* 5-fold site on the GaF3(01-12) surface, reaction Ga* + pyridine(g) → Ga(py)* (py = pyridine) at a top Ga atom (originally bonded to 5 F), surface area of 2.01 nm² per cell: rev-vdW-DF2//r²SCAN+rVV10 (remark: not checked against measurements) ΔE of ligand uptake -2.03 eV
* HfOF2 (amorphous), reaction Hf* + F* + H2(g) → HfH* + HF(g) at a top Hf atom (originally bonded to 6 F), surface area of 1.39 nm² per cell: rev-vdW-DF2//r²SCAN+rVV10 (remark: not checked against measurements; one site of one small amorphous model) ΔE of ligand uptake 2.12 eV
* NiCl2(10-14) with one added NiCl2 unit, reaction Ni* + Cl* + H(Me2amd)(g) → Ni(Me2amd)* + HCl(g) (Me2amd = N,N'-dimethylacetamidinate) at the added Ni atom (originally bonded to 4 Cl), 1.44 nm² cell: r²SCAN+rVV10 (remark: not checked against measurements) ΔE of ligand uptake -0.78 eV
* (111) SrF2 surface, reaction Sr* + F* + HCOOH(g) → Sr(HCOO)* + HF(g) at a top Sr atom (originally bonded to 7 F), surface area of 1.29 nm² per cell: ωB97M-V//r²SCAN+rVV10 (remark: not checked against measurements) ΔE of ligand uptake 0.16 eV
* (110) CoF2 surface, reaction Co* + F* + HCl(g) → CoCl* + HF(g) at a top Co atom (originally bonded to 5 F), surface area of 1.25 nm² per cell: rev-vdW-DF2//r²SCAN+rVV10 (remark: not checked against measurements; its electronic state is in doubt) ΔE of ligand uptake -0.48 eV
* clean (110) facet of rutile-structured TiO2, reaction Ti(Me2amd)* + H(Me2amd)(g) → Ti(Me2amd)2* + H* (on O) (Me2amd = N,N'-dimethylacetamidinate) at a top Ti atom (originally bonded to 5 O), surface area of 1.15 nm² per cell: HSE06-D3(BJ)//r²SCAN+rVV10 (remark: not checked against measurements; a state may be metastable; crowded by its periodic images; sensitive to the slab's thickness) ΔE of ligand uptake -0.21 eV
* (111) CdF2 surface, reaction Cd* + F* + H2(g) → CdH* + HF(g) at a top Cd atom (originally bonded to 7 F), surface area of 1.50 nm² per cell: ωB97M-V//r²SCAN+rVV10 (remark: not checked against measurements; a state may be metastable) ΔE of ligand uptake 1.44 eV
* (100) HfF4 surface, reaction Hf(acnac)2* + F* + Hacnac(g) → Hf(acnac)3* + HF(g) (acnac = 4-iminopent-2-en-2-olate) at a top Hf atom (originally bonded to 6 F), surface area of 1.52 nm² per cell: ωB97M-V//r²SCAN+rVV10 (remark: not checked against measurements; a state may be metastable) ΔE of ligand uptake 0.99 eV
* (01-12) InF3 surface, reaction In(OiPr)2* + F* + iPrOH(g) → In(OiPr)3* + HF(g) at a top In atom (originally bonded to 6 F), surface area of 1.17 nm² per cell: RPBE//r²SCAN+rVV10 (remark: not checked against measurements; a state may be metastable) ΔE of ligand uptake 1.36 eV
* α-AlF3(11-20), reaction Al(PMe3)* + PMe3(g) → Al(PMe3)2* at a top Al atom (originally bonded to 5 F), 1.39 nm² cell: r²SCAN+rVV10 (remark: not checked against measurements; a state may be metastable) ΔE of ligand uptake -0.21 eV
* fluorinated monoclinic HfO2(-111), with 18.3 F per nm², reaction Hf(OH)2* + F* + H2O(g) → Hf(OH)3* + HF(g) at a top Hf atom (originally bonded to 6 F; already out on the surface, 6.3 Å from its lattice site), in a rebuilt form of the surface, 1.31 nm² cell: RPBE//r²SCAN+rVV10 (remark: not checked against measurements; includes a rearrangement of the surface; the surface has many rebuilt forms, and lower ones may exist; the surface is metastable, as it has a lower form) ΔE of ligand uptake 0.20 eV
* Y2O3 (bixbyite), (111) surface, no adsorbates, reaction YCl3* + NH3(g) → YCl3(NH3)* at a top Y atom (originally bonded to 5 O), surface area of 1.94 nm² per cell: HSE06-D3(BJ)//r²SCAN+rVV10 (remark: not checked against measurements; a state may be metastable) ΔE of ligand uptake -0.27 eV
* CrF3(01-12) at its fivefold site, reaction Cr(acac)2* + F* + Hacac(g) → Cr(acac)3* + HF(g) at a top Cr atom (originally bonded to 5 F), 1.27 nm² cell: RPBE//r²SCAN+rVV10 (remark: not checked against measurements; a state may be metastable; crowded by its periodic images; its electronic state is in doubt) ΔE of ligand uptake 1.28 eV
* bare hexagonal La2O3(0001), reaction LaCl3* + NH3(g) → LaCl3(NH3)* at a top La atom (originally bonded to 6 O), 1.20 nm² cell: RPBE//r²SCAN+rVV10 (remark: not checked against measurements; a state may be metastable; the last uptake includes an O atom's return to its site) ΔE of ligand uptake -0.20 eV
* β-PbF2 (111) facet, reaction Pb(NMe2)* + F* + Ga(NMe2)3(g) → Pb(NMe2)2* + GaF(NMe2)2(g) at a top Pb atom (originally bonded to 7 F), surface area of 1.35 nm² per cell: rev-vdW-DF2//r²SCAN+rVV10 (remark: not checked against measurements; may include a rearrangement of the surface) ΔE of ligand uptake 0.74 eV
* chlorinated monoclinic HfO2(-111), with 9.2 Cl per nm², reaction Hf(SCH3)3* + Cl* + CH3SH(g) → Hf(SCH3)4* + HCl(g) at a top Hf atom (originally bonded to 4 O and 3 Cl), 1.31 nm² cell: rev-vdW-DF2//r²SCAN+rVV10 (remark: not checked against measurements; includes the strain of a crowded layer; may include a rearrangement of the surface) ΔE of ligand uptake 0.61 eV